| formula | method | remark | result |
|---|---|---|---|
| single Zr adatom, θ-TaN(0001) with full NH coverage in place of the next N | rev-vdW-DF2 | it has partly or wholly broken a bond of the surface; an idealized termination | shortest distance to an H atom at the most stable adsorption site 1.96 Å; height h at the preferred adsorption site, above the top atom of the clean surface 0.26 Å; net atomic charge from Bader analysis at the most stable site 2.05 e; adatom spin moment magnitude (Hirshfeld) at the preferred adsorption site 0.00 μ_B |
| single Zr adatom on NH-covered TiN(111) (θ_NH = 1 ML, occupying the next N layer's sites) | r2SCAN+rVV10 | the adatom is metastable, as it's lower once it enters or rearranges the surface; it has partly or wholly broken a bond of the surface; an idealized termination | shortest distance to an H atom at the most stable adsorption site 1.95 Å; height h at the preferred adsorption site, above the top atom of the clean surface 0.27 Å; net atomic charge from Bader analysis at the most stable site 2.17 e; adatom spin moment magnitude (Hirshfeld) at the preferred adsorption site 0.00 μ_B |
| lone V adatom on the H-terminated 4H-SiC(0001) surface, one H per top-layer Si | r2SCAN+rVV10 | - | d_min(adatom–H) at the saddle point of the lowest-energy hopping path 1.92 Å; adatom height at the transition state of the easiest hop, relative to the clean surface's outermost atom 0.48 Å; Bader charge at the transition state of the lowest-barrier hop 0.60 e; absolute Hirshfeld spin moment of the adatom at the saddle point of the easiest hop 3.78 μ_B |